Simulation summary

* tetragonal GaInN2 [I-42d, no. 122], N on the Ga site, equilibrated with the crystal's decomposition phases: r2SCAN with HSE06 band edges defect formation energy ΔH_D,q (q = +2, E_F = E_V) 4.30 eV
* perovskite YTiO3 [Pnma], (001) surface, ending in 2 O over O, from the bulk band edges: HSE06 ionization energy 3.0 eV
* cubic O8Ti3Zn2 [P4_332, no. 212], H in an interstitial position: r2SCAN with HSE06 band edges (remark: further charges may be stable) photoluminescence linewidth at 300 K for recombination of a valence-band hole with the defect in charge state 0 0.60 eV
* trigonal zinc sulfide(11-20) surface [P3m1, no. 156], terminated by ZnS over ZnS, from the bulk band edges: HSE06 CBM depth below vacuum 3.4 eV; vs lab value: ZnS (zincblende, F-43m): electron affinity = 3.9 eV
* tetragonal AlBCu2Se4(110) surface [I-4, no. 82], terminated by CuBSe2 over Se, from the bulk band edges: r2SCAN CBM depth below vacuum 3.4 eV
* monoclinic In2O7Ti2 [C2/m, no. 12], Co dopant on an In site: r2SCAN with HSE06 band edges (remark: further charges may be stable) (2+/1+) thermodynamic transition level above the valence band edge 0.94 eV, (2+/1+) thermodynamic transition level below the conduction band edge 3.93 eV, (1+/0) thermodynamic transition level above the valence band edge 1.24 eV, (1+/0) thermodynamic transition level below the conduction band edge 3.62 eV, (0/1-) thermodynamic transition level above the valence band edge 2.54 eV, (0/1-) thermodynamic transition level below the conduction band edge 2.32 eV
* Nb3Au2 [I4/mmm], (101) surface, ending in half a plane of Au over Nb and Au: r2SCAN workfunction 3.9 eV
* farringtonite-type cobalt phosphate(011) surface [P2_1/c, no. 14], terminated by O (out of PO) over Co, O, P (out of PO) and O: r2SCAN+U occupied surface-state energy relative to the VBM 0.23 eV, lowest empty surface level below the bottom of the conduction band 0.13 eV, direction-averaged surface stress (tensile positive) 0.9 N/m
* ThFe5 [P6/mmm], (0001) surface, ending in ThFe2 over 3 Fe: r2SCAN workfunction 3.9 eV
* millerite (nickel(II) sulfide): r2SCAN net magnetic moment μ 0.0 μ_B/atom
* tetragonal Ag2GeMgO4 [I-4, no. 82], Mg on the Ge site: HSE06 (remark: further charges may be stable) (0/1-) thermodynamic transition level above the valence band edge 0.91 eV, (0/1-) thermodynamic transition level below the conduction band edge 1.07 eV, (1-/2-) thermodynamic transition level above the valence band edge 1.58 eV, (1-/2-) thermodynamic transition level below the conduction band edge 0.40 eV
* orthorhombic hafnium oxide [Pca2_1, no. 29], complex of a Zr dopant on a Hf site and H in an interstitial position: r2SCAN metastable (1+/0) thermodynamic transition level above the valence band edge 4.42 eV, metastable (0/1-) thermodynamic transition level above the valence band edge 1.99 eV
* zinc-blende GaAs [F-43m], B on Ga's site next to Sn on Ga's site: r2SCAN pair binding energy (B_Ga^{0} + Sn_Ga^{1+} -> (B_Ga-Sn_Ga)^{1+}, positive = bound) 0.04 eV
* α-Ga4GeO8 [C2/m, no. 12], neutral O vacancy, 4i, frac. coords. 0.11 0 0.7, μ_O at the O-rich limit: r2SCAN energy of formation 4.2 eV
* hexagonal La5Sn3(10-10) surface [P6_3/mcm, no. 193], terminated by Sn over La: r2SCAN site-projected magnetic moment of the outermost La atoms 0.34 μ_B
* double perovskite NdO6Sr2Ta, La dopant on a Sr site: r2SCAN with HSE06 band edges (remark: further charges may be stable; 4f levels left out) (1+/0) thermodynamic transition level above the valence band edge 4.84 eV, (1+/0) thermodynamic transition level below the conduction band edge 0.43 eV